PBEsol+DMFT at 600 K with a fixed double counting, paramagnetic predicts that V3Pd2TeS6 in P-62m has a band gap of the paramagnetic state from DMFT of 0.0 eV, a mass renormalisation factor within DMFT of 1.3, a coefficient of the T-linear electronic heat capacity per formula unit in DMFT of 19.8 mJ/(mol K²), a largest DMFT instantaneous on-site magnetic moment (z component) of 1.81 Bohr magnetons and a largest long-lived local moment of the paramagnet along a single axis from dynamical mean-field theory of 0.2 Bohr magnetons.
PBEsol+DMFT at 600 K with a fixed double counting, paramagnetic gives antiperovskite Co3FeN (double counting: fixed, kelvin: 600) a band gap of the paramagnetic state from DMFT of 0.0 eV, a largest long-lived local moment of the paramagnet along a single axis from dynamical mean-field theory of 2.9 Bohr magnetons and a largest DMFT instantaneous on-site magnetic moment (z component) of 3.00 Bohr magnetons.
PBEsol+DMFT at 600 K with a fixed double counting, paramagnetic predicts that CoVAsTe in P3m1 (double counting: fixed, kelvin: 600) has a band gap of the paramagnetic state from DMFT of 0.0 eV, a largest long-lived local moment of the paramagnet along a single axis from dynamical mean-field theory of 1.8 Bohr magnetons and a largest DMFT instantaneous on-site magnetic moment (z component) of 2.52 Bohr magnetons.
PBEsol+DMFT at 600 K with a fixed double counting, paramagnetic predicts that CoMnNdSiC in C2/m (double counting: fixed, kelvin: 600) (remark: 4f levels left out; 4f moments left out) has a band gap of the paramagnetic state from DMFT of 0.0 eV, a long-time local moment from DMFT of 1.8 Bohr magnetons and an instantaneous local moment from dynamical mean-field theory of 2.57 Bohr magnetons.
PBEsol+DMFT at 600 K with a fixed double counting, paramagnetic predicts that TaNi2Se3 in P2_1/m has a band gap of the paramagnetic state from DMFT of 0.0 eV, a mass renormalisation factor within DMFT of 1.5, a coefficient of the T-linear electronic heat capacity per formula unit in DMFT of 13.7 mJ/(mol K²), a largest DMFT instantaneous on-site magnetic moment (z component) of 1.04 Bohr magnetons and a largest long-lived local moment of the paramagnet along a single axis from dynamical mean-field theory of 0.2 Bohr magnetons.
PBEsol+DMFT at 600 K with a fixed double counting, paramagnetic predicts that V2NiSe4 in C2/m (double counting: fixed, kelvin: 600) has a band gap of the paramagnetic state from DMFT of 0.0 eV, a mass renormalisation factor within DMFT of 2.8, a coefficient of the T-linear electronic heat capacity per formula unit in DMFT of 53.3 mJ/(mol K²), a largest long-lived local moment of the paramagnet along a single axis from dynamical mean-field theory of 1.5 Bohr magnetons and a largest DMFT instantaneous on-site magnetic moment (z component) of 2.29 Bohr magnetons.
PBEsol+DMFT at 600 K with U = 5.8 eV, paramagnetic gives VSr3HO4 in Pmmm (u: 5.8, double counting: following, kelvin: 600) a band gap of the paramagnetic state from DMFT of 0.0 eV, a largest long-lived local moment of the paramagnet along a single axis from dynamical mean-field theory of 1.9 Bohr magnetons and a largest DMFT instantaneous on-site magnetic moment (z component) of 2.21 Bohr magnetons.
PBEsol+DMFT at 600 K with a fixed double counting, paramagnetic predicts that ZrNi2Sb in P6_3/mmc has a band gap of the paramagnetic state from DMFT of 0.0 eV, a mass renormalisation factor within DMFT of 1.2, a coefficient of the T-linear electronic heat capacity per formula unit in DMFT of 8.5 mJ/(mol K²), a largest DMFT instantaneous on-site magnetic moment (z component) of 0.97 Bohr magnetons and a largest long-lived local moment of the paramagnet along a single axis from dynamical mean-field theory of 0.1 Bohr magnetons.